First-principles data

According to ωB97X-D3(BJ), the gas-phase abstraction Co(acac)2 + O → Co(CH₃C(O)CHC(CH₂)O)(acac) + OH (acac: acetylacetonate) has a q_Hirshfeld(Co) in product 1 of 0.42 e, a length of the newly formed O–H bond in the second product of 0.98 Å, a Mayer bond order (MBO) of the newly formed O–H bond in the second product of 0.99 and a q_Hirshfeld(O) in product 2 of -0.17 e.